Simulation summary

An O atom (bonded to 3 In and 1 Zn at 1.91 to 2.29 Å) in a-InGaZnO₄ (no defects, quench #6) was studied in r2SCAN with semicore states (remark: such values missed their lab check; a learned potential made the glass), where its quadrupole coupling C_Q of ¹⁷O equals -1.96 MHz.